First-principles data

compound, space group, system, functional, remark, CBM depth below vacuum [eV], experimental value
Mo2S3Te, P2/m, "2D form, 2-layer slab", r²SCAN+D3(BJ), -, 3.70, -
(110) RbClF surface, I4/mmm, 8.4 Å slab, HSE06, -, 2.28, -
(11-20) CoCsF3 surface, P63/mmc, 6.2 Å slab, HSE06, "doubtful: the cells may be in different spin or electronic states, so their differences needn't come from the stated change", 1.53, -
Mo2NbSe6, -, 2D form, HSE06, -, 5.18, -
(111) Cs2PoI6 surface, Fm-3m, 20.3 Å slab, LAK, -, 3.93, -
Ga5P4Sb, Cm, "(010) surface, 7.9 Å film", r2SCAN, -, 4.03, -
(010) Na3Sr2CaSb2Bi surface, Amm2, 13.9 Å slab, PBEsol, -, 2.33, -
(100) Ba4As2O surface, I4mm, 10.1 Å slab, PBEsol, -, 1.48, -
(100) PtCs2H4 surface, P42/mnm, 12.2 Å slab, HSE06, -, 0.91, -
(100) Ga3In2As3Sb2 surface, Imm2, 6.3 Å slab, PBEsol, -, 4.62, -
(11-20) CsHSe surface, R3m, 14.0 Å slab, HSE06, -, 1.39, -
α-ZrI2, P21/m, "2D form, 2-layer slab", r2SCAN, -, 3.75, -
(100) In4ScN5 surface, I4/m, 14.6 Å slab, SCAN+rVV10, -, 4.36, -
(100) tetragonal BaO2 surface, I4/mmm, 9.4 Å slab, PBEsol, -, 1.95, -
(001) LuLiS2 surface, I41/amd, 8.1 Å slab, WC, -, 3.32, -
AlB3P2As2, P3m1, "(11-20) surface, 5.1 Å film", r2SCAN, -, 5.34, -
In2AlBSb4, Cm, "(010) surface, 8.6 Å film", HSE06, -, 3.95, -
(0001) hexagonal YH3O3 surface, P63/m, 3.5 Å slab, PBEsol, -, 1.33, -
(010) ZrTe2 surface, C2/m, 3.9 Å slab, HSE06, doubtful: this k-mesh is coarse for a metal, 4.34, -
(100) Al4GaPAs4 surface, Imm2, 6.0 Å slab, HSE12s+SOC, -, 4.93, -
(11-20) ZnHgSSe surface, R3m, 6.0 Å slab, PBEsol, -, 4.30, -
(100) HgS surface, P42/mnm, 14.3 Å slab, HSE06, -, 4.97, -
Bi2Te3, R3m, "2D form, 2-layer slab", r²SCAN+D3(BJ), -, 4.44, Bi2Te3 (R-3m): electron affinity = 5.2 eV
BSe, -, 2D form, WC, -, 2.52, -
(11-20) Cd4MgS2Te3 surface, R3m, 4.4 Å slab, BEEF-vdW, -, 3.77, -
Cs2LiFeCl6, Fm-3m, "(110) surface, 14.1 Å film", HSE06, not the ground state, 4.81, -
Zr3S2Se3Te, -, 2D form, HSE06, -, 4.93, -
Pt3VS2Se6, Pm, "2D form, 2-layer slab", HSE06+D3(BJ), doubtful, 5.08, -
CdBa2B2O6, -, "(100)-oriented slab, approximately 8 Å thick, with Pb on the outermost Ba sites", HSE12s, -, 2.49, -
(010) SnAuScS2Se surface, Cmcm, 14.0 Å slab, r2SCAN, -, 3.88, -
PH4I, P4/nmm, "2D form, 2-layer slab", r²SCAN+D3(BJ), -, 3.28, -
Ag2SeO4, Fddd, "(001) surface, 6.3 Å film", HISS, -, 4.57, -